{"formula": "perovskite InCrO3", "case": "(100) facet, slab thickness = 5.4 Å", "xc": "r2SCAN", "remark": "not the ground state", "net moment [μB/atom]": 0.60}
{"formula": "FeRh2Sn", "sg": "I4/mmm", "xc": "PBEsol", "net moment [μB/atom]": 0.95, "measured": "saturation moment per atom = 0.925 μB (tetragonally distorted Heusler, 4.2 K)"}
{"formula": "Ni7Cu2", "sg": "P-31m", "case": "(11-20) facet, slab thickness = 8.5 Å", "xc": "HSEsol", "remark": "doubtful: the cells may be in different spin or electronic states, so their differences needn't come from the stated change", "net moment [μB/atom]": 0.65}
{"formula": "BaFeRhAs2", "sg": "I-4m2", "case": "(100) facet, slab thickness = 4.0 Å", "xc": "PBEsol+SOC", "net moment [μB/atom]": 0.50}